We ran PET-OMat-S (machine-learned potential) on HfFePd6 (P4/mmm, tetragonal) ((001) biaxial strain, ε_∥ = -2.4%, ε_⊥ = 0) and found that its energy relative to the unstrained cell is 22.77 meV/atom and its mean in-plane stress, positive in tension is -10.55 GPa.

When Ni6SiGe (P4/mmm, tetragonal) (-1% uniaxial strain parallel to [100]) is calculated with r²SCAN, the energy relative to the unstrained cell is 0.718 meV/atom and the uniaxial stress, positive in tension is -2.247 GPa.

We ran CHGNet 0.3.0 (machine-learned potential) on full-Heusler FeCo2Ge (biaxial ε_∥ = +2%, (001) plane) and found that its energy relative to the unstrained cell is -1.385 meV/atom and its mean in-plane stress, positive in tension is -0.464 GPa.

We ran MEAM (force field) on MnCoNi2 (Pmmm, orthorhombic) (biaxial ε_∥ = +0.75%, (001) plane) and found that its energy relative to the unstrained cell is 1.256 meV/atom and its mean in-plane stress, positive in tension is 2.363 GPa.

When Ba2Ga3Al4Ge (P-4m2, tetragonal) (biaxial ε_∥ = +4.5%, (001) plane) is calculated with HSE03 (remark: doubtful), the energy relative to the unstrained cell is 28.36 meV/atom.

When Hf4MnRh3 (P4/mmm, tetragonal) (ε = +2.4% along [110], all other strain components zero) is calculated with PET-OMAD-S (machine-learned potential), the energy relative to the unstrained cell is 7.164 meV/atom and the uniaxial stress, positive in tension is 5.734 GPa.

When Ni2GeSi (P4/nmm) (+3% biaxial strain in the (001) plane, other dimensions held) is calculated with PET-OMat-S (machine-learned potential), the energy relative to the unstrained cell is 19.64 meV/atom and the mean in-plane stress, positive in tension is 7.775 GPa.

When BaCu2Se2 (Pnma, orthorhombic) (biaxial ε_∥ = +1.5%, (001) plane) is calculated with DFT-LDA, the energy relative to the unstrained cell is 3.437 meV/atom and the mean in-plane stress, positive in tension is 1.804 GPa.